- orthorhombic ordered Ga0.75Al0.25As in Pmm2, uniaxial strain ε = +3% along [100]: GGA-PBEsol strain energy per atom 6.572 meV per atom, uniaxial normal stress (compression negative) 3.093 GPa